DFT results

crystal, symmetry, functional, remark, formation energy from the elements [eV per atom]
PtZr2S3Se3, P3m1, LDA, -, -1.17
Sr2Ir2GaGe, P4mm, r2SCAN-L, -, -0.61
NbMo2C2, R-3m, PBEsol, -, -0.32
Ti2As, No. 139, PET-OMat-S (machine-learned potential), -, -0.84
Rb2LiLuF6, No. 225, LDA, -, -3.52
TiZr2Si2, No. 127, HSE06, doubtful: it includes the strain energy of another functional's geometry, -0.93
KIrSe2, No. 164, GAM, -, -0.39
La2AlPtGe2, No. 7, HSE06, -, -1.02
VFe2ZnN, No. 123, PBEsol, not the ground state, -0.34
TaRuIrAl, No. 47, HSE06, doubtful: it includes the strain energy of another functional's geometry, -0.82
As4Se4IBr3, Cm, HSE06+D3(BJ), -, -0.35
BaAu2GeTe4, I222, r2SCAN, -, -0.60
CrCu3Se4, No. 215, MACE-MPA-0 (machine-learned potential), -, -0.30
Mg5CdTe3Se3, No. 25, vdW-DF2, -, -0.92
Sn3As2S6, No. 147, PBEsol, -, -0.28
Cd4SnS3Se2, No. 44, r2SCAN, -, -0.64
Pb4Cd2Se5Te, No. 164, r2SCAN, -, -0.63
MgIn2O4, No. 160, PBEsol, -, -1.93
BaGa2SiSe6, No. 1, PBEsol, -, -0.89
SrH2PbO2Cl2, No. 8, HSE06, -, -1.70
HfPdGa2, No. 123, SevenNet-0 (machine-learned potential), -, -0.57
Sc2Se3, P21/m, PBEsol, -, -1.68
Hf4NiGa, I422, PBEsol, -, -0.35
IrPt2Al3, No. 65, r2SCAN+rVV10, -, -0.95
Ba4Mg3ZnAl2, No. 8, r2SCAN, -, -0.12
AuC4N3, No. 46, r2SCAN+D3(BJ), doubtful: it relaxed to a cell whose proportions differ from the given one's by over 8%, 0.58
HfZrTaN3, C2/c, AM05, -, -1.79
VTiRh6, No. 123, PET-MAD-S 1.6 (machine-learned potential), -, -0.55
Fe6ZnSi, P4/mmm, r2SCAN, doubtful: it relaxed to a cell whose proportions differ from the given one's by over 8%, -0.08
Nb3SnS8, No. 164, r2SCAN+rVV10, doubtful: it includes the strain energy of another functional's geometry, -0.98
InAl4AsSb4, No. 160, PBEsol, -, -0.15
Ga3SbNAs3, No. 25, PET-OMat-S (machine-learned potential), -, 0.06